a Si dangling bond (backed by two Ge and one O) with added F near the interface of HfO2/SiO2 on Si0.75Ge0.25(001) strained to Si, 0.4 Å into the Si0.75Ge0.25 from interface 4, the lower (001) face of Si0.75Ge0.25 against SiO2 / r²SCAN (remark: one site in one model; the site was built around H, so may be tight; a lower structure may be missing; not checked against measurements) / binding energy (positive if bound) relative to interstitial F 6.5 Å into the Si0.75Ge0.25 (Fermi level at the VBM of Si0.75Ge0.25) 3.30 eV / binding energy (positive if bound) relative to interstitial F 6.5 Å into the Si0.75Ge0.25 (Fermi level at mid-gap of Si0.75Ge0.25) 3.58 eV / binding energy (positive if bound) relative to interstitial F 6.5 Å into the Si0.75Ge0.25 (Fermi level at the CBM of Si0.75Ge0.25) 3.43 eV